{"compound": "reaction of SiCl4 with SiH2Cl2 to form SiHCl2SiCl3 and HCl in the gas phase", "method": "transition-state theory with Eckart tunneling on ωB97M-V//ωB97X-D3(BJ)", "remark": "not checked against measurements", "log10 per-collision reaction probability (HPL, 100 °C)": -44.3, "log10 per-collision reaction probability (HPL, 200 °C)": -35.9, "log10 per-collision reaction probability (HPL, 300 °C)": -30.5, "log10 per-collision reaction probability (HPL, 400 °C)": -26.6}
{"compound": "amorphous indium-gallium oxide (1:2 In:Ga)", "system": "O atom (bonded to 1 In and 2 Ga; 3.24 Å from the defect) at interstitial H (charge +1; as a hydroxyl; nearest metals Ga at 2.5 Å, Ga at 2.5 Å, Ga at 2.7 Å, Ga at 3.3 Å and Ga at 3.5 Å)", "method": "DFT-r2SCAN", "remark": "not checked against measurements; a learned potential made the glass; without the cell's charged background, about 0.2 eV higher per unit of positive charge; with the core hole its sign may differ", "initial-state O 1s core-level shift (CLS) from the mean O binding energy in the defect-free film [eV]": 0.07, "initial-state O 1s core-level binding energy shift relative to the same atom in the defect-free structure [eV]": 0.23}
{"compound": "Ge (germanium)", "system": "B at an interstitial site, +1 charge state, excluding phonon scattering by free carriers", "method": "HSE06 (partly with r²SCAN force constants) + T-matrix and Boltzmann transport", "remark": "the same calculation in r2SCAN missed its lab check on dopants that give free carriers; from a small supercell, whose images affect the defect strongly", "κ_lat(300 K) at a defect concentration of 1×10¹⁷ cm⁻³ [W m⁻¹ K⁻¹]": 66.4, "κ_L at 300 K with 1 × 10¹⁸ defects/cm³ [W m⁻¹ K⁻¹]": 65.9, "κ_L at 300 K with 1 × 10¹⁹ defects/cm³ [W m⁻¹ K⁻¹]": 61.8, "κ_L at 300 K with 1 × 10²⁰ defects/cm³ [W m⁻¹ K⁻¹]": 46.1, "lattice part of the thermal conductivity at 300 K with 1 × 10²¹ defects per cm³ [W m⁻¹ K⁻¹]": 28.0}
{"compound": "tetragonal (P42/nmc) Hf0.5Zr0.5O2:Dy with Dy at a cation-site fraction of 12.5% and compensating V_O at an O-site fraction of 3.12%", "system": "zero pressure, one Hf14Zr14Dy4O62 SQS", "method": "r²SCAN+rVV10", "remark": "the tetragonal cell is distorted, and is tetragonal only on average; nearer to cubic than to tetragonal", "mean Born charge of dysprosium [e]": 4.02, "mean Born charge of hafnium [e]": 5.24, "mean Born charge of zirconium [e]": 5.35, "mean Born charge of oxygen [e]": -2.65}
{"compound": "polar orthorhombic (Pca21) HfO2 with Mg on 3.12% of the cation sites and compensating vacancies on 1.56% of the O sites", "system": "(111) film at +2% biaxial strain, one quasi-random Hf31MgO63 cell, uniform polarization reversal with oxygen crossing the cation planes, through Pbcm", "method": "DFT-r2SCAN", "remark": "not checked against measurements", "activation barrier for ferroelectric switching [meV per formula unit]": 179.4, "energy difference between the reversed and initial states at fixed dopant positions [meV per formula unit]": -2.5, "spontaneous polarisation along c, taken as half the switched charge [μC/cm2]": 71.9}
{"compound": "amorphous SiO2 of ordinary density, built by bond switching", "system": "one He atom, at one cell's bottleneck, in a ring of 7 Si and 7 O atoms, centred 2.44 Å from the nearest atom of the undisturbed glass, closest contact He to O 2.47 Å", "method": "r²SCAN+rVV10", "remark": "the glass is a bond-switching model", "length of the diffusive jump over the energy barrier [angstrom]": 4.1, "largest net atomic displacement in the glass network on barrier crossing [angstrom]": 0.1, "barrier height of that single hop above the higher of its two minima, at coarser numerical settings [eV]": 0.10, "single-hop migration barrier from the deeper site (coarser settings) [eV]": 0.11}
{"compound": "RuI3 (ruthenium(III) iodide)", "space_group": "Pmmn", "method": "r²SCAN+rVV10//rev-vdW-DF2", "remark": "not checked against measurements", "harmonic formation enthalpy at 298 K relative to solid Ru and gaseous I2 at 1 bar [eV/atom]": -0.427}
{"compound": "Pca2₁ Hf0.5Zr0.5O2 with 12.5% Sb on cation sites, compensated by vacancies on 3.12% of O sites", "system": "fully relaxed, one Hf14Zr14Sb4O62 special quasirandom structure (SQS), single-domain, x_1 along the long axis and x_3 along P, with P referenced to fluorite", "method": "r²SCAN+rVV10", "remark": "not checked against measurements", "elastic tensor component C44 [GPa]": 80, "elastic tensor component C55 [GPa]": 51, "elastic tensor component C66 [GPa]": 99}
{"compound": "GaAs (gallium arsenide)", "system": "Mn on the Ga site, defect density 1e20 cm-3, -1 charge state, 5 unpaired spins, electron-phonon scattering not included", "method": "r²SCAN + T-matrix and Boltzmann transport", "remark": "this method missed its lab check on dopants that give free carriers; leaves out scattering by the defect's spin or reorientation", "LTC at 300 K with the defect modelled solely by its mass difference ΔM [W m⁻¹ K⁻¹]": 41.6}
{"compound": "LiF(100)", "system": "reaction Li(py)* + F* → Li vacancy + LiF(py)(g) (py = pyridine) at a top Li atom (originally bonded to 5 F), 1.18 nm² cell", "method": "rev-vdW-DF2//r²SCAN+rVV10", "remark": "not checked against measurements", "etch product desorption energy [eV]": 3.30}
{"compound": "gas-phase protolysis Co(tmeda)Cl2 + HCOOH → Co(tmeda)(HCOO)Cl + HCl", "system": "tmeda: tetramethylethylenediamine", "method": "collision-limit rate theory on ωB97M-V//ωB97X-D3(BJ)", "remark": "this method missed its lab check on rates; no saddle was found, and the real rate may be far lower; a second search found a slower path, over a saddle", "base-10 logarithm of an upper limit to the limiting high-pressure rate constant k_∞ in cm³ molecule⁻¹ s⁻¹ at 100 °C": -14.7, "base-10 logarithm of an upper limit to the limiting high-pressure rate constant k_∞ in cm³ molecule⁻¹ s⁻¹ at 200 °C": -13.8, "base-10 logarithm of an upper limit to the limiting high-pressure rate constant k_∞ in cm³ molecule⁻¹ s⁻¹ at 300 °C": -13.2, "base-10 logarithm of an upper limit to the limiting high-pressure rate constant k_∞ in cm³ molecule⁻¹ s⁻¹ at 400 °C": -12.8}
{"compound": "RhCl + Br channel of gas-phase RhClBr dissociation", "method": "PBE0-D3(BJ)//ωB97X-D3(BJ)", "remark": "not checked against measurements", "dissociation energy at 0 K [eV]": 2.73}
{"compound": "monoclinic (P21/c) HfO2 with La on 12.5% of the cation sites and compensating vacancies on 3.12% of the O sites, with the dopants clustered on neighbouring sites", "system": "stress-free, Hf28La4O62 cell", "method": "DFT (LDA)", "ε_r^S (static, mean)": 19.9, "smallest principal value of ε_r^S (static)": 17.1, "intermediate principal static dielectric constant at constant strain": 21.1, "maximum principal value of the clamped static dielectric tensor (constant strain)": 21.4}
{"compound": "the reaction CH3C(CH2)(CH3)N* → CH3C(CH3)N* + CH2* on Si-terminated Mo3Si(110)", "method": "harmonic transition-state theory on RPBE//rev-vdW-DF2", "200 °C forward rate constant, log10(k/s⁻¹)": -1.5, "300 °C forward rate constant, log10(k/s⁻¹)": 1.0, "400 °C forward rate constant, log10(k/s⁻¹)": 2.8, "log₁₀(k_−1/s⁻¹), reverse step, per site with θ = 1 for each reacting adsorbate, T = 300 °C": 1.1}
{"compound": "gas-phase reaction W(NEtMe)5 → W(NHMe)(NEtMe)4 + C2H4", "method": "PBE0-D3(BJ)", "remark": "not checked against measurements", "heat of reaction at 298 K (ΔH, negative if exothermic) [kJ mol⁻¹]": 82.7, "ΔrS(298 K, 1 bar) [J/(mol K)]": 165}
{"compound": "silicon dangling bond back-bonded to three oxygen atoms near the interface of SiO2 with Si(001)", "system": "3.1 Å into the amorphous SiO2 from interface 1, total charge 0, reaction: Si• + H2 → Si-H + H", "method": "RPBE", "remark": "one path at one site in one model; an end point may not be fully relaxed; the same calculation in HSE06 missed its lab check", "E_IS relative to neutral DB + H2(g) [eV]": 0.06, "transition-state energy, E_TS, with the bare neutral dangling bond and H2 in the gas phase as the energy zero [eV]": 0.62, "reaction energy ΔE_r with non-interacting reactants and non-interacting products [eV]": 0.46}
{"compound": "polar orthorhombic (Pca21) HfO2 with Ni on 3.12% of the cation sites and compensating vacancies on 1.56% of the O sites", "system": "stress-free, one quasi-random Hf31NiO63 cell, uniform polarization reversal through the tetragonal structure", "method": "HSE06 on r²SCAN+rVV10 geometries", "remark": "the tetragonal structure is distorted", "calculated energy band gap (at the transition state) [eV]": 5.1}
{"compound": "AlH2(N(CH3)3)(ads) on Mo(110)", "method": "RPBE//rev-vdW-DF2", "remark": "the same calculation in rev-vdW-DF2 missed its lab check; some starts fell apart, so it may be short-lived", "formation energy relative to Al(s), CH4(g), NH3(g) and H2(g) [eV]": 1.20}
{"compound": "reaction Ru(acac)2(CO)2(g) + 10 SiHCl3(g) → RuSi(s) + 5 SiCl4(g) + 4 SiCl2(g) + 5 C2H2(g) + 2 CO(g) + 2 H2(g) + 2 HCl(g) + 4 H2O(g)", "system": "acac: acetylacetonate", "method": "CCSD(T) with measured sublimation enthalpies and rev-vdW-DF2's formation energy of the solid", "enthalpy of reaction at 298 K [eV]": 17.47}
{"compound": "O vacancy near the monoclinic-HfO2(001)/amorphous-SiO2 interface", "system": "0.2 Å into the monoclinic HfO2 from interface 1, total charge 0, reaction: the O vacancy + H2 → 2 H on its cations", "method": "RPBE + transition-state theory with a kT/h prefactor", "remark": "one path at one site in one model; not checked against measurements", "log10 of the forward rate constant (s⁻¹) from the ZPE-corrected barrier at 125 °C": -1.1, "log10 of the forward rate constant (s⁻¹) from the ZPE-corrected barrier at 400 °C": 4.9, "base-10 logarithm of the reverse rate constant (s⁻¹) including zero-point energy at 125 °C": -4.3, "base-10 logarithm of the reverse rate constant (s⁻¹) including zero-point energy at 400 °C": 3.0}
{"compound": "gaseous FeCp(SiH3)(CO)", "system": "name: carbonyl(cyclopentadienyl)(silyl)iron", "method": "ωB97X-D3(BJ)", "shortest centre–ligand Fe–C bond distance [angstrom]": 1.783, "longest center-to-ligand Fe–C distance [angstrom]": 2.238, "R_Fe–Si [angstrom]": 2.330, "angle at Fe between C and the center of the Cp ring [degrees]": 138, "C-Fe-Si bond angle [degrees]": 85, "θ(Cp-Fe-Si) [degrees]": 124}
{"compound": "free-standing (010) slab of monoclinic (P21/c) Hf0.5Zr0.5O2 with 6 cation layers", "system": "Hf and Zr on alternate atomic planes, top and bottom surfaces each with 1 × (2 Cl in place of one O) per 27 Å² cell", "method": "r²SCAN+rVV10", "remark": "not checked against measurements", "tensile surface stress along the 5.11 Å in-plane lattice vector (compression negative) [N/m]": -2.90, "surface stress σ_s perpendicular to the 5.11 Å cell vector (negative if compressive) [N/m]": -2.01, "surface shear stress magnitude along the 5.11 Å cell vector [N/m]": 0.30}
{"compound": "surface reaction NO(ads) → N(ads) + O(ads) on Al/Rh-terminated RhAl(110)", "method": "rev-vdW-DF2", "length of the breaking N-O bond in the transition state [angstrom]": 1.88, "magnitude of the TS imaginary frequency with the slab atoms held fixed [cm-1]": 319, "q_Bader(ads) at the TS [e]": -1.95, "change in forward activation energy on including zero-point energy [eV]": -0.05}
{"compound": "gaseous ZrCpMe3", "system": "name: (cyclopentadienyl)trimethylzirconium", "method": "binary-encounter-Bethe (BEB) theory on Hartree-Fock orbitals with an ωB97M-V threshold", "remark": "not checked against measurements; Hartree-Fock's electronic state may differ from DFT's", "total ionization cross section at an incident electron energy of 70 eV [Å²]": 24.3, "total ionization cross section at an incident electron energy of 100 eV [Å²]": 23.5, "total ionization cross section at an incident electron energy of 200 eV [Å²]": 18.5, "total ionization cross section at an incident electron energy of 500 eV [Å²]": 10.8, "total ionization cross section at an incident electron energy of 1000 eV [Å²]": 6.51}
{"compound": "surface reaction Rh(C2H5)F5(ads) + H(ads) → RhF5(ads) + C2H6(ads) on Rh(111)", "method": "harmonic transition-state theory on RPBE//rev-vdW-DF2", "remark": "only an estimate, as no saddle converged", "lg(k_f/s⁻¹) at 200 °C, site-normalised, unit coverages": -4.0, "lg(k_f/s⁻¹) at 300 °C, site-normalised, unit coverages": -1.0, "lg(k_f/s⁻¹) at 400 °C, site-normalised, unit coverages": 1.2, "log₁₀(k_−1/s⁻¹), reverse step, per site with θ = 1 for each reacting adsorbate, T = 300 °C": -3.2}
{"compound": "otherwise H-covered Si(001)-2×1", "system": "band of the scissor of BH2 bonded to Ge and Si (one mode per cell) at the reacting site after the step B2H6(g) → BH3* + BH3(g) (at the two atoms of one dimer (bare Si and bare Ge)), 2.4 nm² cell", "method": "r²SCAN+rVV10", "remark": "the product may have lower forms", "ν̃_harm [cm-1]": 1062, "harmonic wavenumber ν̃ of the deuterated analogue (D instead of H) [cm-1]": 790}
{"compound": "reaction 1/2 [NiCl2]2(g) + 3/2 SiH4(g) → NiSi(s) + 1/2 SiCl4(g) + 3 H2(g)", "method": "optB88-vdW//rev-vdW-DF2", "remark": "this method missed its lab check, putting depositions too far uphill", "electronic energy of reaction [eV]": -3.41, "free energy change of the reaction at 200 °C, 1 bar of each gas [eV]": -3.96, "free energy change of the reaction at 300 °C, 1 bar of each gas [eV]": -4.06, "free energy change of the reaction at 400 °C, 1 bar of each gas [eV]": -4.17}
{"compound": "hydroxylated m-ZrO2(-111), bridging OH coverage 4.5 nm⁻²", "system": "reaction O-H* + Ru(tmm)(CO)3 → O-Ru(CO)3(tmm·H)* (Ru(tmm)(CO)3 = tricarbonyl(trimethylenemethane)ruthenium) at a full inhibitor layer of trimethoxy(propyl)silane (bound by Si(nPr)(OMe)3 + H* → SiC5H13O2* + CH4O; 2.3 per nm²), less one molecule per cell,, 1.33 nm² of surface per supercell", "method": "r²SCAN+rVV10", "remark": "not checked against measurements", "reaction energy to the adsorbed products, relative to the separated reactants [eV]": -0.31}
{"compound": "reaction of [Ga(H2O)6]³⁺ with C3H6NO2⁻ in water to give [Ga(C3H7NO2)(OH)(H2O)4]²⁺ and H2O", "system": "ligand, in any protonation state: β-alaninate", "method": "LC-ωPBE-D3(BJ)/SMD//B3LYP-D4 with no outer waters", "remark": "the same calculation in ωB97M-V/SMD missed its lab check; the method's mean absolute error on like measurements is 8.8 log units", "log10 of the stability constant at 25 °C": 23.2}
{"compound": "YAl3N4", "space_group": "Cm", "system": "H on the N site, ordered alloy, 2a site coordinated by 2 Al and 2 Y at an average distance of 1.99 Å", "method": "DD-RSH-CAM", "highest thermodynamically stable charge state [e]": 2, "lowest stable defect charge state [e]": 0.00}
{"compound": "NH3 on the (0001) surface of ruthenium precovered with 5.9 nitrogen atoms per nm²", "system": "slab area 1.02 × 10⁻¹⁴ cm² per cell", "method": "rev-vdW-DF2", "net Bader charge of the adsorbate [e]": 0.18, "work function shift upon adsorption [eV]": -0.84, "harmonic ν_max of the adsorbate [cm-1]": 3416}
{"compound": "wurtzite GaN (11-20) slab model (space group P63mc, 10 cation layers, no substrate)", "system": "HF adsorbed on both faces, 3 per 29 Å² on each", "method": "r²SCAN+rVV10", "remark": "not checked against measurements; some molecules are loosely bound and turn easily; sensitive to the arrangement of H", "average bond length in cation layer 7 from the surface with the higher vacuum level [angstrom]": 1.946, "average bond length in cation layer 8 from the surface with the higher vacuum level [angstrom]": 1.953, "average bond length in cation layer 9 from the surface with the higher vacuum level [angstrom]": 1.925, "average bond length in cation layer 10 from the surface with the higher vacuum level [angstrom]": 1.916}